Fe2PtPd [P4/mmm], (110) surface, 5.7 Å film | HISS (remark: doubtful: the run may have ended in a false, metastable or unconverged electronic or spin state) | net magnetization: 1.90 Bohr magnetons per atom
Co1 Fe1 Ti1 V1 [F-43m, no. 216], (110) surface plane, 8.2 Å thin film | BEEF-vdW | net magnetization: 0.12 Bohr magnetons per atom